Calculated properties

At the PET-OMat-S+D3(BJ) (machine-learned potential) level, La₂PbI₂ [R3̄m] shows a lowest ω_opt(Γ) (< 0 if imaginary) of 52.60 cm-1. At the DFT-PBEsol level, Y₃Sb₂Se [Immm] shows a lowest ω_opt(Γ) (< 0 if imaginary) of 61.41 cm-1. According to PET-OMat-S (machine-learned potential), LuIrAl [P6̄2m] has a lowest ω_opt(Γ) (< 0 if imaginary) of 78.00 cm-1. At the PET-OMAD-S (machine-learned potential) level, Mg₆TiO₈ [Fm3̄m] (+1% [001] uniaxial strain) shows a lowest ω_opt(Γ) (< 0 if imaginary) of 187.8 cm-1. At the DFT-PBEsol level, Ir₂PtNi [P4/mmm] shows a lowest ω_opt(Γ) (< 0 if imaginary) of 91.81 cm-1. According to DFT-PBEsol, Ba2LaTaO6 [Pmm2] has a lowest ω_opt(Γ) (< 0 if imaginary) of 32.49 cm-1, a direction-averaged optical dielectric constant of 4.215 and a directionally averaged long-wavelength refractive index of 2.053. According to PET-OMat-S (machine-learned potential), Co4PdAl5 [P4/mmm] has a lowest ω_opt(Γ) (< 0 if imaginary) of 77.49 cm-1. According to MACE-MPA-0 (machine-learned potential), Sc2AsS [R-3m] has a lowest ω_opt(Γ) (< 0 if imaginary) of 153.6 cm-1. According to MACE-MPA-0 (machine-learned potential), Ca₃Fe₂O₅I₂ [I4/mmm] has a lowest ω_opt(Γ) (< 0 if imaginary) of -111.3 cm-1. At the SevenNet-l3i5 (machine-learned potential) level, FeCo8 [I4/mmm] shows a lowest ω_opt(Γ) (< 0 if imaginary) of 145.9 cm-1. According to DFT-PBEsol, ThSnS₃ [P2₁/m] has a lowest ω_opt(Γ) (< 0 if imaginary) of 43.60 cm-1. According to SevenNet-0 (machine-learned potential), Pb₆CdSnTe₈ [P2/m] has a lowest ω_opt(Γ) (< 0 if imaginary) of 26.94 cm-1. According to rev-vdW-DF2, Sr₂TeI₂ [R3̄m] has a lowest ω_opt(Γ) (< 0 if imaginary) of 45.20 cm-1. At the HSE06+D3 level, C₂H₆Zn [P2₁/c] (at a pressure of 4 GPa) shows a lowest ω_opt(Γ) (< 0 if imaginary) of 67.06 cm-1. At the r2SCAN+D3(BJ) level, C6H8Tl2O4 [P-1] shows a lowest ω_opt(Γ) (< 0 if imaginary) of 42.74 cm-1, a direction-averaged optical dielectric constant of 3.585 and a directionally averaged long-wavelength refractive index of 1.893. According to HSE12s, ZnCu₂Ag [P4/mmm] has a lowest ω_opt(Γ) (< 0 if imaginary) of 113.2 cm-1. According to PET-OMat-S (machine-learned potential), Na₂BaPb₂Te₄ [C2/m] has a lowest ω_opt(Γ) (< 0 if imaginary) of 25.49 cm-1. According to DFT-HSE06, Ca₂Pd₃Ga [R3̄m] has a lowest ω_opt(Γ) (< 0 if imaginary) of 80.74 cm-1. According to SevenNet-0 (machine-learned potential), CaCu2Sn2 [I4/mmm] has a lowest ω_opt(Γ) (< 0 if imaginary) of -58.75 cm-1. According to SevenNet-0 (machine-learned potential), Y4Si2SeS [R3m] has a lowest ω_opt(Γ) (< 0 if imaginary) of 33.06 cm-1. According to PET-OMAD-S (machine-learned potential), Cu₄Si₂SeSTe₄ [Cm] has a lowest ω_opt(Γ) (< 0 if imaginary) of 38.50 cm-1. According to PET-OMat-S (machine-learned potential), Ti₂Fe₂RhNiAl₂ [P4̄m2] has a lowest ω_opt(Γ) (< 0 if imaginary) of 158.3 cm-1. According to DFT-PBEsol, Rb₂K₂MgP₂ [R3̄m] has a lowest ω_opt(Γ) (< 0 if imaginary) of 42.59 cm-1. According to DFT-PBEsol, In₄GeBi₂Te [I4̄2m] has a lowest ω_opt(Γ) (< 0 if imaginary) of 27.53 cm-1. At the rVV10 level, C10H18Br2N4S2Sn [P-1] (at 3 GPa) (remark: doubtful: the cells may differ in a second way, such as a distortion that only some of them made, so their differences needn't come from the stated change) shows a lowest ω_opt(Γ) (< 0 if imaginary) of 51.67 cm-1. According to MACE-MPA-0 (machine-learned potential), NaRuS₃ [R3̄] has a lowest ω_opt(Γ) (< 0 if imaginary) of 73.03 cm-1. At the PET-OMat-S (machine-learned potential) level, Rb2GeBr3Cl2I [Cm] shows a lowest ω_opt(Γ) (< 0 if imaginary) of 22.49 cm-1. According to PET-OMat-S (machine-learned potential), Ta₂NbN₃ [P6̄] has a lowest ω_opt(Γ) (< 0 if imaginary) of 154.1 cm-1. At the DFT (LDA) level, HgSbP [R3m] shows a lowest ω_opt(Γ) (< 0 if imaginary) of 38.70 cm-1. At the DFT-PBEsol level, LiNbCoAl [F4̄3m] shows a lowest ω_opt(Γ) (< 0 if imaginary) of 232.5 cm-1, a threshold energy for strong absorption (10 per micrometer) of 1.231 eV, an optical reflectivity at a wavelength of 589 nm of 67.73 %, a real refractive index (589 nm) of 5.221, an optical extinction coefficient at a wavelength of 589 nm of 5.101 and a real refractive index (193 nm) of 1.589. At the DFT-HSE06 level, CoAgAl6 [R-3] shows a lowest ω_opt(Γ) (< 0 if imaginary) of -92.87 cm-1. According to r2SCAN+D3(BJ), C16H22Br6F2As2Sn [P-1] has a lowest ω_opt(Γ) (< 0 if imaginary) of 23.31 cm-1, a direction-averaged optical dielectric constant of 2.987 and a directionally averaged long-wavelength refractive index of 1.728.